We ran r2SCAN with semicore states on an O atom (bonded to 1 In and 3 Zn at 2.00 to 2.20 Å) in amorphous In-Zn mixed oxide with a molar In-to-Zn ratio of 1:3 (no defects, quench #2) (remark: such values missed their lab check; a learned potential made the glass) and found that its quadrupole coupling C_Q of ¹⁷O is 4.41 MHz.

When an O atom (bonded to 2 In and 1 Zn; to 3 In and 1 Zn without the defect; 2.72 Å from the defect) at interstitial H (charge -1; as a hydroxyl; nearest metals Zn at 2.5 Å, In at 2.5 Å, In at 2.7 Å, Zn at 2.7 Å and Zn at 2.8 Å) in amorphous InGaZnO4 (cooled at 270 K/ps) is calculated with HSE06 on r2SCAN geometries (remark: such values missed their lab check; a learned potential made the glass; the structure isn't a minimum in HSE06; it may ionize in a larger cell; metals trap two of the electrons, and in HSE06 such forms are almost never as stable as charge +1; includes a lasting rearrangement of the glass; the sign means little, as η is near 1), the quadrupole coupling C_Q of ¹⁷O is -3.13 MHz.

We ran LAK on r2SCAN geometries on an O atom (bonded to 1 In, 1 Ga and 2 Zn; to 1 In, 1 Ga and 1 Zn without the defect; 3.96 Å from the defect) at interstitial H (charge -1; as H on metal; nearest metals Ga at 1.6 Å, Zn at 2.1 Å, Ga at 2.6 Å, Zn at 2.7 Å and Ga at 3.1 Å) in amorphous InGaZnO_x (In/Ga/Zn molar ratio 1/1/2) (remark: such values missed their lab check; a learned potential made the glass; usually not the lowest form at this charge) and found that its quadrupole coupling C_Q of ¹⁷O is -2.89 MHz.

We ran LAK on r2SCAN geometries on an O atom (bonded to 1 In and 2 Zn at 1.87 to 2.06 Å) in amorphous In-Ga-Zn oxide (In:Ga:Zn = 1:2:1) (defect-free, quenched sample 4) (remark: such values missed their lab check; a learned potential made the glass) and found that its quadrupole coupling C_Q of ¹⁷O is 4.07 MHz.

When an O atom (of a hydroxyl; neighbours In at 2.23 Å (which has 6 O), In at 2.25 Å (6 O), In at 2.36 Å (6 O); H at 0.989 Å; 0.99 Å from the defect) at interstitial H (charge +1; as a hydroxyl; nearest metals In at 2.6 Å, In at 2.7 Å, In at 2.8 Å, In at 2.9 Å and In at 3.0 Å) in amorphous In-Ga mixed oxide with a molar In-to-Ga ratio of 3:1 is calculated with HSE06 on r2SCAN geometries (remark: such values missed their lab check; a learned potential made the glass; includes a lasting rearrangement of the glass), the quadrupole coupling C_Q of ¹⁷O is -5.34 MHz and the field-gradient asymmetry η is 0.24.

When an O atom (bonded to 1 Ga and 3 Zn at 1.83 to 2.07 Å) in amorphous InGaZnO_x (In/Ga/Zn molar ratio 3/1/2) (no defects, quench #4) is calculated with HSE06 on r2SCAN geometries (remark: such values missed their lab check; a learned potential made the glass; the sign means little, as η is near 1), the quadrupole coupling C_Q of ¹⁷O is 2.50 MHz.

When an O atom (bonded to 3 Ga; 2.65 Å from the defect) at interstitial H (charge -1; as H on metal; nearest metals Ga at 1.6 Å, Ga at 2.0 Å, Ga at 2.7 Å, Ga at 2.8 Å and Ga at 3.2 Å) in amorphous Ga2O3 is calculated with HSE06 on r2SCAN geometries (remark: such values missed their lab check; a learned potential made the glass; usually not the lowest form at this charge), the quadrupole coupling C_Q of ¹⁷O is 5.49 MHz.

When an O atom (bonded to 3 In; 3.89 Å from the defect) at an O vacancy holding two H (charge +2; as one H on metal and a hydroxyl; the missing O was bonded to 4 In; nearest metals In at 2.1 Å, In at 2.5 Å, In at 2.8 Å, In at 2.9 Å and In at 3.5 Å) in amorphous In2O3 is calculated with r2SCAN meta-GGA (remark: such values missed their lab check; a learned potential made the glass), the quadrupole coupling C_Q of ¹⁷O is 4.12 MHz and the field-gradient asymmetry η is 0.77.

When an O atom (bonded to 1 Ga and 3 Zn; 3.96 Å from the defect) at an O vacancy holding one H (charge -1; as H on metal; the missing O was bonded to 1 In, 1 Ga and 2 Zn; nearest metals Zn at 1.6 Å, In at 1.6 Å, Zn at 2.1 Å, Zn at 2.4 Å and Ga at 2.9 Å) in amorphous In-Ga-Zn oxide (In:Ga:Zn = 1:1:4) is calculated with HSE06 on r2SCAN geometries (remark: such values missed their lab check; a learned potential made the glass; it may ionize in a larger cell; metals trap two of the electrons, and in HSE06 such forms are almost never as stable as charge +1), the quadrupole coupling C_Q of ¹⁷O is -3.11 MHz.

We ran HSE06 on r2SCAN geometries on an O atom (of a hydroxyl; neighbours Ga at 2.12 Å (which has 6 O), In at 2.18 Å (6 O), In at 2.33 Å (6 O); H at 0.978 Å; 0.98 Å from the defect) at interstitial H (charge +1; as a hydroxyl; nearest metals In at 2.6 Å, In at 2.8 Å, Ga at 2.8 Å, In at 2.9 Å and Ga at 3.1 Å) in amorphous In-Ga-Zn oxide (In:Ga:Zn = 2:1:1) (remark: such values missed their lab check; a learned potential made the glass) and found that its quadrupole coupling C_Q of ¹⁷O is -5.49 MHz and its field-gradient asymmetry η is 0.57.

We ran r2SCAN meta-GGA on an O atom (bonded to 3 In and 1 Zn; 3.30 Å from the defect) at an O vacancy holding one H (charge +1; as H on metal; the missing O was bonded to 2 In and 2 Ga; nearest metals Ga at 1.8 Å, Ga at 2.0 Å, In at 2.3 Å, In at 2.4 Å and Ga at 3.4 Å) in amorphous InGaZnO_x (In/Ga/Zn molar ratio 4/1/1) (remark: such values missed their lab check; a learned potential made the glass) and found that its quadrupole coupling C_Q of ¹⁷O is -2.21 MHz and its field-gradient asymmetry η is 0.88.

When an O atom (bonded to 2 In and 2 Ga at 1.98 to 2.40 Å) in amorphous In-Ga-Zn oxide (In:Ga:Zn = 4:2:3) (defect-free, quenched sample 3) is calculated with r2SCAN with semicore states (remark: such values missed their lab check; a learned potential made the glass), the quadrupole coupling C_Q of ¹⁷O is -2.52 MHz.

We ran r2SCAN meta-GGA on an O atom (bonded to 2 In and 2 Zn; 3.03 Å from the defect) at an O vacancy (charge 0; the missing O was bonded to 2 In and 2 Zn; nearest metals Zn at 1.7 Å, In at 1.8 Å, In at 2.1 Å, Zn at 2.9 Å and Zn at 3.5 Å) in amorphous In-Zn mixed oxide with a molar In-to-Zn ratio of 1:2 (remark: such values missed their lab check; a learned potential made the glass; it may ionize in a larger cell) and found that its quadrupole coupling C_Q of ¹⁷O is 1.56 MHz and its field-gradient asymmetry η is 0.44.

When an O atom (of a hydroxyl; neighbours Ga at 1.89 Å (which has 4 O), In at 2.30 Å (6 O), In at 2.46 Å (5 O); H at 0.980 Å; 0.98 Å from the defect) at interstitial H (charge -1; as a hydroxyl; nearest metals Ga at 2.4 Å, In at 2.6 Å, In at 2.7 Å, Ga at 2.8 Å and Ga at 2.9 Å) in amorphous In-Ga mixed oxide with a molar In-to-Ga ratio of 1:1 is calculated with HSE06 on r2SCAN geometries (remark: such values missed their lab check; a learned potential made the glass; the structure isn't a minimum in HSE06; metals trap two of the electrons, and in HSE06 such forms are almost never as stable as charge +1; includes a lasting rearrangement of the glass; the sign means little, as η is near 1), the quadrupole coupling C_Q of ¹⁷O is -5.02 MHz and the field-gradient asymmetry η is 0.93.

When an O atom (bonded to 3 Ga; 2.60 Å from the defect) at an O vacancy holding one H (charge -1; as H on metal; the missing O was bonded to 3 Ga; nearest metals Ga at 1.5 Å, Ga at 1.7 Å, Ga at 2.1 Å, Ga at 3.2 Å and Ga at 3.4 Å) in amorphous Ga-Zn mixed oxide with a molar Ga-to-Zn ratio of 5:1 is calculated with LAK on r2SCAN geometries (remark: such values missed their lab check; a learned potential made the glass; metals trap two of the electrons, and in HSE06 such forms are almost never as stable as charge +1), the quadrupole coupling C_Q of ¹⁷O is 5.37 MHz.

When an O atom (bonded to 1 Ga and 2 Zn at 1.87 to 1.93 Å) in amorphous Ga-Zn mixed oxide with a molar Ga-to-Zn ratio of 2:1 (no defects, quench #2) is calculated with r2SCAN meta-GGA (remark: such values missed their lab check; a learned potential made the glass), the quadrupole coupling C_Q of ¹⁷O is 4.71 MHz and the field-gradient asymmetry η is 0.70.

We ran r2SCAN meta-GGA on an O atom (neighbours Ga at 1.89 Å (which has 4 O), In at 2.07 Å (4 O), In at 2.13 Å (5 O); 2.08 Å from the defect) at an O vacancy holding one H (charge +1; as H on metal; the missing O was bonded to 3 In and 1 Ga; nearest metals In at 2.1 Å, Ga at 2.1 Å, In at 2.4 Å, In at 2.6 Å and In at 3.3 Å) in amorphous In-Ga oxide (In:Ga = 2:1) (remark: such values missed their lab check; a learned potential made the glass) and found that its quadrupole coupling C_Q of ¹⁷O is 5.15 MHz and its field-gradient asymmetry η is 0.80.

When an O atom (neighbours Ga at 1.86 Å (which has 5 O), Zn at 2.00 Å (5 O), In at 2.20 Å (6 O), Zn at 2.40 Å (4 O); 2.91 Å from the defect) at interstitial H (charge -1; as H on metal; nearest metals Zn at 1.6 Å, Ga at 2.2 Å, Zn at 2.7 Å, Ga at 2.9 Å and In at 3.0 Å) in amorphous InGaZnO_x (In/Ga/Zn molar ratio 1/3/2) is calculated with r2SCAN meta-GGA (remark: such values missed their lab check; a learned potential made the glass; usually not the lowest form at this charge), the quadrupole coupling C_Q of ¹⁷O is 3.83 MHz and the field-gradient asymmetry η is 0.47.

We ran HSE06 on r2SCAN geometries on an O atom (bonded to 2 In, 1 Ga and 1 Zn at 2.02 to 2.22 Å) in amorphous InGaZnO_x (In/Ga/Zn molar ratio 5/1/6) (no defects, quench #1) (remark: such values missed their lab check; a learned potential made the glass) and found that its quadrupole coupling C_Q of ¹⁷O is -2.26 MHz.

When an O atom (bonded to 2 In, 1 Ga and 1 Zn; 3.09 Å from the defect) at an O vacancy (charge 0; the missing O was bonded to 3 In; nearest metals In at 1.8 Å, In at 1.9 Å, In at 2.5 Å, In at 3.2 Å and Zn at 3.5 Å) in amorphous In-Ga-Zn oxide (In:Ga:Zn = 2:1:2) is calculated with r2SCAN meta-GGA (remark: such values missed their lab check; a learned potential made the glass), the quadrupole coupling C_Q of ¹⁷O is 2.80 MHz and the field-gradient asymmetry η is 0.88.

When an O atom (bonded to 1 In, 1 Ga and 2 Zn; 3.94 Å from the defect) at interstitial H (charge +1; as a hydroxyl; nearest metals Zn at 2.3 Å, In at 2.6 Å, In at 2.7 Å, In at 2.8 Å and In at 2.9 Å) in amorphous In-Ga-Zn oxide (In:Ga:Zn = 5:1:3) is calculated with HSE06 on r2SCAN geometries (remark: such values missed their lab check; a learned potential made the glass; the sign means little, as η is near 1), the quadrupole coupling C_Q of ¹⁷O is 2.21 MHz.